Simulation summary

MgLi$_{2}$SnTe$_{4}$ (No. 82) was studied in r2SCAN meta-GGA, where its lowest optical phonon at the zone centre (negative if imaginary) equals 45.66 cm⁻¹.